Task: estimate the PBEsol (partly with r2SCAN force constants) + T-matrix and Boltzmann transport result for Ir on Si's site in diamond cubic Si in Fd-3m (charge +1, no free-carrier scattering, 1e20 defects/cm³) (remark: the same calculation in r2SCAN missed its lab check on dopants that give free carriers; from a small supercell, whose images affect the defect strongly).
Answer: lattice thermal conductivity (LTC) at T = 200 K 65.1 W/mK, lattice thermal conductivity (LTC) at T = 400 K 39.9 W/mK and lattice thermal conductivity (LTC) at T = 600 K 29.2 W/mK

Q: What does ωB97M-V/C-PCM//B3LYP-D4 give for the aqueous reaction of [B(OH)₃-F]⁻ with OH⁻ that breaks the B–F bond (dissociative route in 1 M etchant with 3 extra explicit solvent waters) (remark: this method missed its lab check; the change with temperature is unreliable; continuum solvation is poor at so high a charge)?
A: The common logarithm of the transition-state theory (TST) rate per bond per second in 1 molar etchant at 80 °C is 3.5.

Q: What does r2SCAN meta-GGA give for the mixed-type threading dislocation with Burgers vector a+c in hexagonal ZnO in P6₃mc, No. 186 (Burgers vector 1/3⟨11-23⟩, line along [0001], glide plane (1-100), core structure: 5/7 ring, dipole array with cores 18 Å apart) (remark: this method missed its lab check; the lowest core is split in two, so its energy depends on the cell; the structures' cores lie at unlike spacings)?
A: The relative core energy ΔE_core (vs the r2SCAN ground-state core) is 0.123 eV/Å.

Q: What does r2SCAN-D4//ωB97X-D3(BJ) give for gaseous Ir(C4H6) (name: (butadiene)iridium) (remark: not checked against measurements)?
A: The vertical ionization potential is 6.65 eV, the adiabatic IP is 6.42 eV, the vertical electron affinity is 0.58 eV, the EA_adiab is 1.07 eV and the anion vertical electron detachment energy (VEDE) is 1.15 eV.

Task: estimate the PBE0-D3(BJ)//ωB97X-D3(BJ) result for gaseous Nb(NMe2)2⁻ (triplet, anion of: bis(dimethylamido)niobium).
Answer: quintet-state electronic energy with respect to the triplet state 0.07 eV

Task: estimate the r2SCAN meta-GGA result for an O atom (bonded to 4 In; 2.83 Å from the defect) at an O vacancy holding one H (charge +1; as H on metal; the missing O was bonded to 4 In; nearest metals In at 2.1 Å, In at 2.3 Å, In at 2.3 Å, In at 2.5 Å and Ga at 3.5 Å) in a-In–Ga–Zn–O with cation ratio In:Ga:Zn = 3:1:2 (remark: such values missed their lab check; a learned potential made the glass).
Answer: ¹⁷O quadrupole coupling constant (C_Q) -1.74 MHz and electric field gradient asymmetry parameter 0.75

Task: estimate the RPBE//r2SCAN+rVV10 result for the etch step *In + *OH + HF(g) → *In-F + H2O(g) (HF turning OH into H2O, with its F going to In) on amorphous InGaZnO₄ with a surface OH concentration of 6.9 × 10¹⁴ cm⁻² (1.16 nm² supercell) (remark: not checked against measurements; one patch of a glass that a learned potential made; the surface is metastable, as it has a lower form).
Answer: pre-reaction adsorption energy, negative for a bound state -0.67 eV, ΔE_rxn (separated reactants → separated products) -0.63 eV, ΔE from separated reactants to adsorbed products, prior to desorption -0.98 eV and energy to desorb the gaseous product 0.34 eV

Q: What does r2SCAN + Landauer transport give for the Σ11 (441)/(-2-25)[1-10] asymmetric tilt grain boundary in CsCl-type RhAl (remark: this method missed its lab check on pure metals' clean boundaries; may not be converged)?
A: The area-normalized resistance is 5.00 fΩ m², the mean electron reflectance with the (441) grain as the incident side is 67.5 %, the mean electron reflectance with the (-2-25) grain as the incident side is 68.5 % and the area-normalised Landauer conductance, G/A is 0.1360 ×10¹⁵ S/m².